compound; system; theory; remark; result
α-quartz SiO2(10-10) (7.6 vicinal silanols nm⁻²); reaction O-H* + WF6 → O-WF5* + HF (first ligand exchange), cell cross-section 1.31 nm² parallel to the surface; r²SCAN+rVV10; this method missed its lab check on barriers; "barrier height referenced to the adsorbed state 0.54 eV; saddle-point energy relative to the separated reactants 0.16 eV; ΔE‡_rev (adsorbed products) 0.07 eV; overall energy barrier including desorption (largest rise from any state to a later one) 0.57 eV"
β-ZrF4(100) with one added ZrF4 unit; ligand transfer F* + B(CH3)3 → CH3* + BF(CH3)2, which hands CH3 to the added Zr atom (originally bonded to 6 F), 1.54 nm² cell; ωB97M-V//r²SCAN+rVV10; "r2SCAN+rVV10 missed its lab check on barriers; a lower path may exist"; "E(TS) − E(adsorbed state) 0.54 eV; transition-state energy vs. reactants at infinite separation 0.23 eV; barrier for the reverse step, starting from the adsorbed products 0.07 eV; overall barrier including desorption (largest rise from any state to a later one) 1.17 eV"
unpassivated TiN(100) surface; etch step CF4(g) → CF3 (on 2 Ti) + F (on 1 Ti) (CF4 breaking its C-F bond), simulation cell with a 1.16 nm² cross-section parallel to the surface; RPBE//r²SCAN+rVV10; not checked against measurements; "E(TS) − E(adsorbed state) 0.94 eV; transition-state energy vs. reactants at infinite separation 1.16 eV; Ea,rev 2.78 eV; overall activation energy, taken as the largest climb from any state to a later one 1.16 eV"
ScF3(100) surface at a six-coordinate site; ligand transfer F* + Hacac → acac* + HF, which hands acac to a top Sc atom (originally bonded to 6 F), simulation cell with a 1.62 nm² cross-section parallel to the surface; r²SCAN+rVV10; "this method missed its lab check on barriers; a higher saddle may lie on the way; a lower path may exist; the barrier may be largely the molecule's release from another site; the saddle covers only part of the step"; "E(TS) − E(adsorbed state) 0.69 eV; transition-state energy vs. reactants at infinite separation -1.20 eV; barrier for the reverse step, starting from the adsorbed products 0.06 eV"
Si(100)-(2×1), with one I on each dimer atom; etch step (*Si)2(*SiI)SiI + Br(g) → (*Si)2SiIBr + *SiI• (Br• breaking the Si-Si dimer bond), 1.18 nm² cell; rev-vdW-DF2//r²SCAN+rVV10; "r2SCAN+rVV10 missed its lab check on barriers; includes the strain of a crowded layer; semilocal DFT tends to lower or remove radicals' barriers"; "E(TS) − E(adsorbed state) 0.99 eV; Ea,rev (from an intermediate) 0.29 eV; overall activation energy, taken as the largest climb from any state to a later one 0.99 eV"
porous organosilicate glass (SiCOH) with two methyl groups to three Si (modelled as Si27C18O45H54); reaction Si-CH3 + H2S → Si-SH + CH4 of one molecule with one Si-CH3 bond, at the bond with the lowest transition state found; r²SCAN+rVV10; "barely checked against measurements; the glass is a bond-switching model; probably about 0.2 eV too low, to judge by coupled cluster on molecules"; energy barrier relative to the most stable pre-reaction complex at the bond 2.38 eV
hydrogen-terminated germanium (111) with one Ge-H bond per top-layer atom; etch step (*Ge)SiI3 + H(g) → *Ge• + SiHI3(g) (H• breaking the last Si-Ge back bond, from the Si side), computational cell spanning 1.25 nm² in the surface plane; rev-vdW-DF2//r²SCAN+rVV10; "r2SCAN+rVV10 missed its lab check on barriers; a lower path may exist; a state is metallic, and so sensitive to the k-mesh; any barrier to the etchant's arrival is left out; for an etchant aimed at that atom, though a free one may go elsewhere; semilocal DFT tends to lower or remove radicals' barriers"; ΔE‡ relative to the initial state of the path 0.14 eV
amorphous ZrSiO4; reaction Si-O + NH3 → Si-NH2 + H-O of one molecule with one Si-O bond, at one 1.67 Å bond picked for a low transition state, with the attacked Si bonded to 4 O, and the leaving O to 1 Si and 2 Zr at angles of 98° and 105° to the bond; r²SCAN on r²SCAN+rVV10 geometries; "barely checked against measurements; a learned potential made the glass; other bonds change too; probably about 0.2 eV too low, to judge by coupled cluster on molecules; the search is unsure in glasses with a metal; includes the molecule's move from another atom, where it may react more easily; a higher saddle may lie on the way"; energy barrier relative to the most stable pre-reaction complex at the bond 1.15 eV
(2×1)-reconstructed Si0.5Ge0.5(100) surface with each dimer atom terminated by one hydrogen atom; "etch step (*Ge)(*Si)GeF2 + HF(g) → (*Si)GeF3 + *GeH (HF breaking the Ge-Ge back bond; once the site has reacted with 1 HF), at the Ge that loses its 2.43 Å bond, starting from F at 1.75 and 1.77 Å, Si at 2.39 Å and Ge at 2.43 Å, 1.22 nm² surface cell"; HSE06-D3(BJ)//r²SCAN+rVV10 with a ωB97M-V cluster correction; "r2SCAN+rVV10 missed its lab check on barriers; one random arrangement of the alloy"; "E_act (adsorbed reactants → TS) 2.22 eV; relative TS energy (separated reactants = 0) 1.81 eV; activation energy of the reverse reaction 1.83 eV"
unpassivated InP(110) surface; etch step ClF3(g) → ClF2 (on 2 In) + F (on 1 P) (ClF3 breaking its Cl-F bond), simulation cell with a 1.47 nm² cross-section parallel to the surface; r²SCAN+rVV10; "not checked against measurements; no saddle was found"; activation barrier from the start of the path 0.00 eV
(110) face of tungsten with 0.5 monolayer of atomic oxygen in a (2×1) superstructure on threefold-coordinated hollow sites; reaction SiH3(NiPr2) → SiH3* + NiPr2* (dissociative adsorption), cell cross-section 1.13 nm² parallel to the surface; r²SCAN+rVV10; "this method missed its lab check on barriers; a barrierless path may exist"; "barrier height referenced to the adsorbed state 1.57 eV; saddle-point energy relative to the separated reactants 0.42 eV; reverse reaction barrier 0.77 eV; overall reaction barrier, maximum energy rise from any state to a subsequent state 1.57 eV"
chlorinated monoclinic HfO2(-111), with 9.2 Cl per nm²; ligand transfer Cl* + Hdmae → dmae* + HCl (dmae = 2-dimethylaminoethoxide), which hands dmae to a top Hf atom (originally bonded to 4 O and 3 Cl), 1.31 nm² cell; r²SCAN+rVV10; "this method missed its lab check on barriers; a lower path may exist; includes the strain of a crowded layer"; "E(TS) − E(adsorbed state) 1.35 eV; transition-state energy vs. reactants at infinite separation 0.60 eV; overall barrier including desorption (largest rise from any state to a later one) 1.35 eV"
Pt(111)-(2×2)-O, with O at 0.25 ML in fcc hollows; etch step HCl(g) → Cl (on 1 Pt) + H (on 1 O) (HCl splitting its H-Cl bond, starting over Pt and O), simulation cell with a 1.07 nm² cross-section parallel to the surface; rev-vdW-DF2//r²SCAN+rVV10; "not checked against measurements; its electronic state is in doubt"; "E(TS) − E(adsorbed state) 0.08 eV; transition-state energy vs. reactants at infinite separation -0.27 eV; Ea,rev 0.61 eV; overall activation energy, taken as the largest climb from any state to a later one 0.08 eV"
ZnF2(110); ligand transfer F* + BBr3 → Br* + BFBr2, which hands Br to a top Zn atom (originally bonded to 5 F), 1.65 nm² cell; r²SCAN+rVV10; "this method missed its lab check on barriers; a higher saddle may lie on the way; a lower path may exist"; "E(TS) − E(adsorbed state) 0.39 eV; transition-state energy vs. reactants at infinite separation -1.19 eV; barrier for the reverse step, starting from the adsorbed products 0.09 eV"
hydroxylated (111) surface of bixbyite-type Y2O3, bearing 3.1 bridging OH groups per square nanometre; reaction O-H* + Ti(NMe2)4 → O-Ti(NMe2)3* + HNMe2 (first ligand exchange), cell cross-section 1.94 nm² parallel to the surface; rev-vdW-DF2//r²SCAN+rVV10; "r2SCAN+rVV10 missed its lab check on barriers; a higher saddle may lie on the way; other bonds change too"; "barrier height referenced to the adsorbed state 1.00 eV; overall energy barrier including desorption (largest rise from any state to a later one) 1.00 eV"
fluorinated bixbyite In2O3(111), with 3.4 F per nm²; ligand transfer F* + HI → I* + HF, which hands I to a top In atom (originally bonded to 3 O and 3 F), 1.78 nm² cell; rev-vdW-DF2//r²SCAN+rVV10; "r2SCAN+rVV10 missed its lab check on barriers; the reagent may bind far more strongly at the surface's O"; "E(TS) − E(adsorbed state) 0.56 eV; overall barrier including desorption (largest rise from any state to a later one) 0.93 eV"